Crystal & Symmetry & System & Method & Result \\
\hline
tetragonal HfNbAg & #129 & - & PBEsol+DMFT & long-time d-shell moment in the paramagnet (maximum over sites) 0.089 μ_B; maximum short-time (τ = 0) d-shell moment 1.740 μ_B; mass enhancement m*/m 1.062 \\
rhombohedral titanium ditelluride & #166 & neutral missing tellurium atom, simulation box of 36 atoms & HSE12s & mean density of states in a window of roughly ±0.4 eV centred on E$_F$ 0.365 states/eV per atom \\